Within DFT (PBEsol), NbZrGe2O8 [Immm] (at 5 GPa) is found to have a DOS within ~0.4 eV of E_F of 0.143 states/eV per atom.